DFT results

## cleavage of free Si2HCl5⁺ into Si(SiCl3)Cl2 and H with the charge retained on the H fragment, parent molecule: pentachlorodisilane
ωB97M-V//ωB97X-D3(BJ) results
remark: not checked against measurements
ΔE_diss(0 K): 7.50 eV